HSE06 gives an antimony-for-gallium substitution in zincblende GaAs (1 in 16) (remark: doubtful: it includes the strain energy of another functional's geometry) a substitutional energy of 2.90 eV. PBEsol gives a selenium-for-tellurium substitution (next to 3 Ag and 3 Sb) in Ag4GeSb3Te8 (No. 166) (6.25% Se) an electronic density of states near the Fermi level (within about 0.4 eV) of 0.306 states/eV per atom. PBEsol predicts that a neutral indium monovacancy (5-fold site) in SrMg2In6 (No. 71) (36-atom cell) (remark: doubtful: a label or description may not fit the structure that was computed) has an electronic density of states near the Fermi level (within about 0.4 eV) of 0.400 states/eV per atom. r2SCAN gives the (010) surface of Y2S3 (Pnma) (5.7 Å film) an ionization energy of 5.92 eV. GW (G0W0@HSE06) predicts that a lead-for-molybdenum substitution in tetragonal BaMoO4 (1 in 4) (remark: doubtful) has a calculated max. energy gap near E_F of 3.671 eV. In experiments on undoped BaMoO4 (scheelite, I41/a), the optical gap is 4.3 eV (powder, solid-state synthesis at 900 C, crystallite size 154 nm, UV-Vis absorption). HSE06 predicts that neutral boron on the sulfur site in Nb4B2SnS (No. 187) (32-atom cell, from the pure elements) (remark: doubtful: it includes the strain energy of another functional's geometry) has an energy of formation of 2.30 eV. r2SCAN+SOC gives a lutetium-for-yttrium substitution (next to 2 Al, 10 Y and 1 Zn) in Y8ZnAl2 (No. 2) (1 in 24) (remark: doubtful: it includes the strain energy of another functional's geometry) a substitutional energy of 0.10 eV. HSE06 gives CaMnRuGe2 (No. 119) a calculated electronic band gap of 0.00 eV. WC predicts that a neutral tantalum monovacancy in Ta2Pt9Al (No. 123) (24-atom cell) has an electronic density of states near the Fermi level (within about 0.4 eV) of 0.465 states/eV per atom. PBEsol+DMFT gives ScHfCo2 (No. 123) a largest screened d-shell local moment in the paramagnetic phase of 0.378 μB, a largest instantaneous d-electron local moment of 1.459 μB and a mass enhancement m*/m of 1.682. WC gives the (11-20) surface of AlBNP (P3m1) (6.3 Å film) (remark: doubtful: it includes the strain energy of another functional's geometry) a γ_surf of 1.42 J m⁻². PBEsol predicts that Ti2VSi3 (No. 38) has a unit-cell edge length a of 3.544 Å, a b-axis lattice constant of 3.743 Å, a unit cell dimension c of 12.40 Å, a ρ of 4.663 g cm⁻³, a mean nearest-neighbour (NN) spacing of 2.582 Å and a shortest interatomic distance of 2.578 Å.